Simulation summary

Crystal & Symmetry & System & Functional & Remark & Result \\
\hline
tetragonal Cu$_{3}$Ni$_{4}$Ti (100) & I4/mmm, tetragonal & d$_{slab}$ = 3.6 Å & DFT (r2SCAN) & - & work function 4.68 eV \\
monoclinic Pb$_{2}$S$_{2}$Se$_{2}$SnZn & P2$_{1}$/m, monoclinic & - & hybrid DFT (HSE06) & - & computed band gap 0.84 eV \\
monoclinic Cu$_{2}$S$_{3}$SeSiZn (010) & Cm, monoclinic & d$_{slab}$ = 14.8 Å & r²SCAN+D3(BJ) & - & electron affinity 3.90 eV \\
Cs3RhF6 & R-3 & neutral Rh interstitial, 30-atom cell, from the pure elements & hybrid DFT (HSE06) & doubtful: it includes the strain energy of another functional's geometry & defect formation energy 4.11 eV \\
cubic PdS$_{8}$Ti$_{4}$ & F$\bar{4}$3m, cubic & neutral Ti-site vacancy, 52-atom supercell, elemental reference states & hybrid DFT (HSE06) & doubtful: it includes the strain energy of another functional's geometry & defect formation energy 5.89 eV \\
trigonal MnNiO$_{8}$Se$_{2}$ & P$\bar{3}$m1, trigonal & - & PBEsol+SOC & not the ground state & largest spin moment on one atom 4.525 μB; largest orbital moment on one atom, in size 0.183 μB \\
orthorhombic Ag$_{2}$Ba$_{5}$Sn & Fmmm, orthorhombic & neutral Sn-site vacancy, 32-atom supercell, elemental reference states & PET-OMAD-S (machine-learned potential) & - & defect formation energy 2.11 eV \\
Cu5Sb & - & (010) film, about 8 Å thick, with Bi for the outermost Sb & HISS & - & work function 4.19 eV \\